We ran r²SCAN+rVV10 on the (10-10) surface of Nb2CuZn3 (space group P63/mmc, #194) (thickness t = 13.0 Å) and found that its surface energy is 2.2 J/m2.
We ran r2SCAN on BaSr3Zr2S4Te4 (space group Amm2) and found that its computed band gap is 0.3 eV.
When a sheet of NiCuS4 is calculated with r2SCAN, the work function is 5.1 eV.
When the (11-20) surface of LaMnSbO6 (space group P312, #149) (thickness t = 5.1 Å) is calculated with PBEsol, the electron affinity is 5.0 eV.
When a neutral O vacancy (site 3 of 8) in MgCd2Zn5O8 (space group Pm) (32-atom cell) is calculated with HSE06, the computed widest gap near the Fermi level is 2.122 eV and the computed gap between filled and empty levels is 2.122 eV.
When Sn4Ge4SeSTe6 (space group Pm) is calculated with PET-OMat-S (machine-learned potential), the bulk modulus is 29 GPa.
When a neutral Au vacancy in Ti3AuH3 (space group Pm-3n, #223) (periodic cell with 28 atoms) is calculated with PBEsol, the density of states within about 0.4 eV of the Fermi level is 0.707 states/eV per atom.
We ran PET-OMat-S (machine-learned potential) on Ti4Nb3WCu4 (space group I4mm, #107) and found that its energy of formation is -0.1 eV/atom.
We ran HSE06 on the (110) surface of NiAlGe (space group F-43m, #216) (thickness t = 3.9 Å) (remark: doubtful: it includes the strain energy of another functional's geometry) and found that its surface energy is 1.4 J/m2.
When substitutional C on the N site (next to 2 Ru) in La2RuN3 (space group Immm, #71) (on 1 of 15 sublattice sites) is calculated with PBEsol, the density of states within about 0.4 eV of the Fermi level is 0.652 states/eV per atom.
We ran HSE06 on substitutional Sb on the Te site (site 2 of 2) in NbWSe3Te (space group P3m1, #156) (on 1 of 6 sublattice sites) and found that its density of states within about 0.4 eV of the Fermi level is 0.469 states/eV per atom.
We ran r2SCAN on the (11-20) surface of hexagonal perovskite RbCoCl3 (space group P63/mmc) (13.8 Å film) (remark: doubtful: the run may have ended in a false, metastable or unconverged electronic or spin state) and found that its electron affinity is 4.8 eV.
We ran MVS on the (100) surface of SrRuIrSi2 (space group I-4m2) (6.2 Å film) and found that its work function is 3.9 eV.
We ran PBEsol on a neutral Br vacancy in rock-salt KBr (space group Fm-3m) (54-atom cell) and found that its net spin moment of the cell is 1 μB and its largest spin moment on one atom is 0.016 μB.
When the (100) surface of Ga2Al5N7 (space group C2/m, #12) (thickness t = 9.1 Å) is calculated with LDA (remark: doubtful: the cells may differ in a second way, such as a distortion that only some of them made, so their differences needn't come from the stated change), the ionization energy is 5.3 eV.
When a neutral H interstitial defect in Hf6ZrN7 (space group C2/m, #12) (vs. pure elements, 42 atoms/cell) is calculated with PBEsol (remark: doubtful: it relaxed to a cell whose proportions differ from the given one's by over 8%), the defect formation energy is 1.3 eV.
When a neutral O interstitial in In8P5Sb3 (space group Pm) (32-atom cell) is calculated with revPBE0+SOC, the computed widest gap near the Fermi level is 0.797 eV and the computed gap between filled and empty levels is 0.797 eV.
We ran WC on Ru3Co (space group P63/mmc, #194) and found that its density of states within about 0.2 eV of the Fermi level is 0.936 states/eV per atom.
When PdPt5CoAl2 (space group Fmm2, #42) is calculated with PBEsol, the density of states within about 0.4 eV of the Fermi level is 0.749 states/eV per atom, the spin polarisation near the Fermi level is -38.41 %, the largest spin moment on one atom is 1.521 μB and the energy of mixing from Pd6CoAl2 and Pt6CoAl2 in the Fmmm structure is 1.223 meV/atom.
When the (101) surface of RuNi2Al3 (space group P4/mmm, #123) (thickness t = 8.4 Å) is calculated with rMS-RPBEl, the computed band gap is 0.0 eV.
When CuAu-ordered CuInS2 (space group P-4m2, #115) is calculated with B3LYP, the onset of strong absorption (10 per μm) is 2.741 eV, the reflectance at 589 nm is 21.14 %, the refractive index at 589 nm is 2.651, the extinction coefficient at 589 nm is 0.340, the refractive index at 193 nm is 2.544 and the extinction coefficient at 193 nm is 1.521. In the lab, CuInS2 (chalcopyrite, I-42d) shows a refractive index of 2.6.
We ran r2SCAN on the (11-20) surface of YScSe2 (space group R3m, #160) (thickness t = 3.8 Å) and found that its density of states within about 0.2 eV of the Fermi level is 0.824 states/eV per atom.
We ran HSE06 on the (10-10) surface of WCo4Al (space group P-3m1, #164) (thickness t = 8.0 Å) and found that its net moment is 1.3 μB/atom.
We ran r2SCAN on substitutional Ag on the Ni site (6-fold site) in La3Ni7Cu2 (space group C2/m, #12) (on 1 of 21 sublattice sites) and found that its lattice constant a is 8.819 Å, its lattice constant b is 5.092 Å, its lattice constant c is 8.838 Å, its mean distance from the doped site to its 6 nearest neighbours is 2.663 Å and its change in volume per atom is 1.784 %.
We ran r2SCAN on the (11-20) surface of ordered AlP0.25As0.75 (space group P3m1, #156) (thickness t = 6.0 Å) and found that its ionization energy is 5.8 eV.
We ran vdW-DF2 on substitutional Ba on the Sr site in SrCaZn2Sn2 (space group P3m1, #156) (on 1 of 4 sublattice sites) (remark: doubtful: it includes the strain energy of another functional's geometry) and found that its substitution energy is 0.0 eV.
When the (100) surface of Pd2SeS3 (space group P21) (5.8 Å film) is calculated with r²SCAN+rVV10 (remark: doubtful: it includes the strain energy of another functional's geometry), the surface energy is 0.5 J/m2.
When the (100) surface of Mg2PtAg3O6 (space group C2/m, #12) (thickness t = 7.6 Å) is calculated with LDA, the density of states within about 0.2 eV of the Fermi level is 0.493 states/eV per atom.
When a neutral Nb vacancy (3-fold site) in NbN (space group P-62m, #189) (periodic cell with 36 atoms) is calculated with r2SCAN, the density of states within about 0.4 eV of the Fermi level is 0.220 states/eV per atom.
When the (001) surface of ordered Ge0.6Si0.4 (space group I41/amd, #141) (13.9 Å film with H-terminated surfaces) is calculated with HSE06, the ionization energy is 5.0 eV.
When the (001) surface of Cr2Ta2C3 (space group C2/m, #12) (thickness t = 9.7 Å) is calculated with HISS (remark: doubtful: it includes the strain energy of another functional's geometry), the surface energy is 0.7 J/m2.
When a sheet of AsP3 (space group Cm, #8) (N = 2 layers) is calculated with HSE06+D3(BJ), the computed band gap is 1.7 eV.